Calculated properties

Formula  Symmetry  System  Theory  Remark  Result
rhombohedral ordered Sc0.5In0.5N  R-3m  -  WC  doubtful  hole mass (harmonic mean over directions) 0.408 m_e
hexagonal AcBr3 (actinium bromide)  P63/m  -  WC  doubtful  hole mass (harmonic mean over directions) 0.953 m_e
rhombohedral Ga2Al2AsSb3  R3m  ε = -2.25% along [0001], all other strain components zero  DFT-PBEsol  -  hole mass (harmonic mean over directions) 0.113 m_e; energy relative to the unstrained cell 4.941 meV/atom; uniaxial stress, positive in tension -2.614 GPa
monoclinic MgZnW2O8  P2  +1% (001) biaxial strain  DFT-PBEsol  doubtful  hole mass (harmonic mean over directions) 2.304 m_e
tetragonal YBiAl2O6  I-42m  -  DFT-PBE  doubtful  hole mass (harmonic mean over directions) 1.576 m_e
hexagonal Sc2InGaO6  P-6m2  -  DFT-PBE  -  hole mass (harmonic mean over directions) 1.196 m_e
orthorhombic Pb2ZrTiO6 (PZT 50/50)  Pmm2  -  PBE+U  doubtful  hole mass (harmonic mean over directions) 0.587 m_e
PtSe2  -  sheet, -1.2% uniaxial strain in its plane, at right angles to a shortest lattice vector  GFN1-xTB (tight binding)  -  hole mass (harmonic mean over directions) 1.749 m_e; energy relative to the unstrained cell 0.832 meV/atom; uniaxial stress, positive in tension -0.556 N/m
Ti2Pd2AlP  R3m  -  DFT (LDA)  -  hole mass (harmonic mean over directions) 0.707 m_e
BaSrTi2O6  Amm2  +1% biaxial strain in the (010) plane, other dimensions held  DFT-PBEsol  -  hole mass (harmonic mean over directions) 1.203 m_e; energy relative to the unstrained cell 2.599 meV/atom; mean in-plane stress, positive in tension 3.503 GPa
rhombohedral Pb2SnTiO6  R3m  ε = +1.6% along [0001], all other strain components zero  DFT (LDA)  -  hole mass (harmonic mean over directions) 0.979 m_e
trigonal Ga2AlP2As  P3m1  -  DFT-PBEsol  -  hole mass (harmonic mean over directions) 0.178 m_e